Task: estimate the HSE06 with spin–orbit coupling result for hole carriers in SrLa2O4 (Fd-3m, No. 227).
Answer: thermopower at 900 K for a doping level of 1e+18 cm⁻³ 888 uV/K, thermopower at 900 K for a doping level of 1e+19 cm⁻³ 689 uV/K, thermopower at 900 K for a doping level of 1e+20 cm⁻³ 491 uV/K and thermopower at 900 K for a doping level of 1e+21 cm⁻³ 293 uV/K

Task: estimate the r2SCAN with spin–orbit coupling result for electron carriers in SmAuSn (P6_3mc, No. 186) (remark: The undoped crystal's own electrons and holes change the coefficient by 10 μV/K or more up to 10²¹ per cm³ at 300 K, up to 10²¹ at 600 K and up to 10²¹ at 900 K, and the second set's often at heavier doping and lower temperature too. Those values hang on the overlap, and on giving electrons and holes the same relaxation time. r2SCAN can close a real gap. In the DFT code and without spin-orbit coupling, HSE06 gives these bands no gap).
Answer: thermopower at 900 K for a doping level of 1e+18 cm⁻³ -17 uV/K, thermopower at 900 K for a doping level of 1e+19 cm⁻³ -18 uV/K, thermopower at 900 K for a doping level of 1e+20 cm⁻³ -25 uV/K and thermopower at 900 K for a doping level of 1e+21 cm⁻³ -60 uV/K

Q: What does HSE06 with spin–orbit coupling give for hole carriers in RuSbP (Pmn2_1, No. 31)?
A: The thermopower at 900 K for a doping level of 1e+18 cm⁻³ is 72 uV/K, the thermopower at 900 K for a doping level of 1e+19 cm⁻³ is 393 uV/K, the thermopower at 900 K for a doping level of 1e+20 cm⁻³ is 310 uV/K and the thermopower at 900 K for a doping level of 1e+21 cm⁻³ is 164 uV/K.

Task: estimate the r2SCAN with spin–orbit coupling result for electrons in Zn2VN3 (Cmc21).
Answer: thermopower at 900 K for a doping level of 1e+18 cm⁻³ -625 uV/K, thermopower at 900 K for a doping level of 1e+19 cm⁻³ -428 uV/K, thermopower at 900 K for a doping level of 1e+20 cm⁻³ -238 uV/K and thermopower at 900 K for a doping level of 1e+21 cm⁻³ -97 uV/K

Task: estimate the r2SCAN with spin–orbit coupling result for hole carriers in FeRuTe4 (P2/m, No. 10) (remark: The undoped crystal's own electrons and holes change the coefficient by 10 μV/K or more up to 10¹⁹ per cm³ at 600 K and up to 10²⁰ at 900 K, and the second set's often at heavier doping and lower temperature too. Those values hang on the gap, and on giving electrons and holes the same relaxation time. r2SCAN usually makes a gap too narrow).
Answer: thermopower at 900 K for a doping level of 1e+18 cm⁻³ 52 uV/K, thermopower at 900 K for a doping level of 1e+19 cm⁻³ 125 uV/K, thermopower at 900 K for a doping level of 1e+20 cm⁻³ 219 uV/K and thermopower at 900 K for a doping level of 1e+21 cm⁻³ 109 uV/K

Task: estimate the r2SCAN with spin–orbit coupling result for hole carriers in Ir3Ge7 (Im-3m, No. 229) (remark: The undoped crystal's own electrons and holes change the coefficient by 10 μV/K or more up to 10²¹ per cm³ at 300 K, up to 10²¹ at 600 K and up to 10²¹ at 900 K, and the second set's often at heavier doping and lower temperature too. Those values hang on the overlap, and on giving electrons and holes the same relaxation time. HSE06 gives these bands no gap).
Answer: thermopower at 900 K for a doping level of 1e+18 cm⁻³ 33 uV/K, thermopower at 900 K for a doping level of 1e+19 cm⁻³ 33 uV/K, thermopower at 900 K for a doping level of 1e+20 cm⁻³ 36 uV/K and thermopower at 900 K for a doping level of 1e+21 cm⁻³ 44 uV/K

Q: What does r2SCAN with spin–orbit coupling give for hole carriers in N2O4 (dinitrogen tetraoxide) (P-1, No. 2)?
A: The thermopower at 900 K for a doping level of 1e+18 cm⁻³ is 805 uV/K, the thermopower at 900 K for a doping level of 1e+19 cm⁻³ is 607 uV/K, the thermopower at 900 K for a doping level of 1e+20 cm⁻³ is 408 uV/K and the thermopower at 900 K for a doping level of 1e+21 cm⁻³ is 212 uV/K.

Q: What does r2SCAN with spin–orbit coupling give for hole carriers in BaAuScSe3 (P2_1/m, No. 11) (remark: The undoped crystal's own electrons and holes change the coefficient by 10 μV/K or more up to 10¹⁹ per cm³ at 600 K and up to 10²⁰ at 900 K, and the second set's often at heavier doping and lower temperature too. Those values, of which some even have their sign reversed, hang on the gap, and on giving electrons and holes the same relaxation time. r2SCAN usually makes a gap too narrow. HSE06 gives these bands a gap of 0.87 eV)?
A: The thermopower at 900 K for a doping level of 1e+18 cm⁻³ is -53 uV/K, the thermopower at 900 K for a doping level of 1e+19 cm⁻³ is 89 uV/K, the thermopower at 900 K for a doping level of 1e+20 cm⁻³ is 210 uV/K and the thermopower at 900 K for a doping level of 1e+21 cm⁻³ is 58 uV/K.

Task: estimate the HSE06 with spin–orbit coupling result for electron carriers in CaBiCuS3 (P2_1/m, No. 11).
Answer: thermopower at 900 K for a doping level of 1e+18 cm⁻³ -605 uV/K, thermopower at 900 K for a doping level of 1e+19 cm⁻³ -430 uV/K, thermopower at 900 K for a doping level of 1e+20 cm⁻³ -236 uV/K and thermopower at 900 K for a doping level of 1e+21 cm⁻³ -76 uV/K

Q: What does HSE06 with spin–orbit coupling give for hole carriers in ordered SnSe0.25S0.75 (Pm, No. 6)?
A: The thermopower at 900 K for a doping level of 1e+18 cm⁻³ is 548 uV/K, the thermopower at 900 K for a doping level of 1e+19 cm⁻³ is 385 uV/K, the thermopower at 900 K for a doping level of 1e+20 cm⁻³ is 192 uV/K and the thermopower at 900 K for a doping level of 1e+21 cm⁻³ is 90 uV/K.

Task: estimate the r2SCAN with spin–orbit coupling result for hole carriers in Hg3Te2Cl2 (I2_13, No. 199).
Answer: thermopower at 900 K for a doping level of 1e+18 cm⁻³ 828 uV/K, thermopower at 900 K for a doping level of 1e+19 cm⁻³ 629 uV/K, thermopower at 900 K for a doping level of 1e+20 cm⁻³ 431 uV/K and thermopower at 900 K for a doping level of 1e+21 cm⁻³ 231 uV/K

Q: What does HSE06 with spin–orbit coupling give for electron carriers in SrSiF6 (strontium silicofluoride) (R-3m, No. 166)?
A: The thermopower at 900 K for a doping level of 1e+18 cm⁻³ is -548 uV/K, the thermopower at 900 K for a doping level of 1e+19 cm⁻³ is -351 uV/K and the thermopower at 900 K for a doping level of 1e+20 cm⁻³ is -167 uV/K.